FeRhPt (space group I4mm) by GGA-PBEsol (remark: not the ground state) -> near-Fermi-level density of states (DOS, window half-width ≈ 0.4 eV) 1.251 states/eV per atom, spin polarization near EF 14.12 %, maximum local spin moment 2.601 μ_B, spin-orbit-induced magnetic anisotropy energy (positive for an easy axis) 0.352 meV per atom, Ku 4.236 MJ/m³, atomic orbital magnetic moment (most magnetic element) 0.059 μ_B
Ta2Zn3Pt3 (space group Pmc21), m/n superlattice, m = 2, n = 2 by AM05 -> near-Fermi-level density of states (DOS, window half-width ≈ 0.4 eV) 0.522 states/eV per atom
Fe2CoGa4 (space group I4/mmm) by LDA (remark: doubtful: the average over energy may be far from the value at the Fermi level itself, and can even change the other way) -> near-Fermi-level density of states (DOS, window half-width ≈ 0.4 eV) 0.646 states/eV per atom
TiTa (space group Pmmn) by r²SCAN -> near-Fermi-level density of states (DOS, window half-width ≈ 0.4 eV) 1.317 states/eV per atom
ZnInPO (space group Pmc21) by r²SCAN -> near-Fermi-level density of states (DOS, window half-width ≈ 0.4 eV) 0.075 states/eV per atom
LaIr2AsSi (space group I4mm) by vdW-DF3-opt1 -> near-Fermi-level density of states (DOS, window half-width ≈ 0.4 eV) 0.459 states/eV per atom
MgHf2 (space group R-3m) by MS-B86bl -> near-Fermi-level density of states (DOS, window half-width ≈ 0.4 eV) 0.630 states/eV per atom
PbCu2O3 (space group Pmmn) by r²SCAN -> near-Fermi-level density of states (DOS, window half-width ≈ 0.4 eV) 0.324 states/eV per atom
Ta2NbMo3 (space group R-3m) by rev-vdW-DF2 -> near-Fermi-level density of states (DOS, window half-width ≈ 0.4 eV) 0.825 states/eV per atom
Ta2Nb2FePt (space group Cmmm), m/n superlattice, m = 2, n = 2 by GGA-PBEsol -> near-Fermi-level density of states (DOS, window half-width ≈ 0.4 eV) 1.036 states/eV per atom, G_VRH 65.55 GPa, Hill Young's modulus EH 179.6 GPa, ν (Hill average) 0.370, longitudinal wave speed cL in a polycrystal 4.840 km/s, aggregate shear-wave velocity VS 2.196 km/s
Co2ZrSi2 (space group I4/mmm) by GGA-PBEsol -> near-Fermi-level density of states (DOS, window half-width ≈ 0.4 eV) 0.573 states/eV per atom
Ni2GaSnAl (space group P2/m), m/n superlattice, m = 1, n = 1 by vdW-DF2 -> near-Fermi-level density of states (DOS, window half-width ≈ 0.4 eV) 0.269 states/eV per atom